DFT results

| Formula | Symmetry | System | Functional | Result |
|---|---|---|---|---|
| BaIn$_2$ | Imma | +1.5% biaxial strain in the (001) plane, other dimensions held | DFT (r2SCAN) | mean density of states in a window of roughly ±0.2 eV centred on E$_F$ 0.193 states/eV per atom; energy relative to the unstrained structure 3.607 meV/atom; ⟨σ$_∥$⟩ (tension positive) 1.127 GPa |
| Sr$_2$Co$_3$O$_5$ | Immm | - | PBEsol+SOC | mean density of states in a window of roughly ±0.2 eV centred on E$_F$ 0.876 states/eV per atom; maximum site-projected spin moment 2.211 μ_B; magnitude of the largest atomic orbital magnetic moment 0.168 μ_B |
| SrAgCuGe2 | I-4m2 | - | hybrid DFT (HSE06) | mean density of states in a window of roughly ±0.2 eV centred on E$_F$ 0.283 states/eV per atom |
| Ba$_2$RhPd | R3m | +1.5% uniaxial strain along [1-100] | HISS+SOC | mean density of states in a window of roughly ±0.2 eV centred on E$_F$ 0.530 states/eV per atom; mean Fermi velocity ⟨v$_F$⟩ 3.453 10⁵ m/s; energy relative to the unstrained structure 0.977 meV/atom; uniaxial normal stress (compression negative) 0.535 GPa |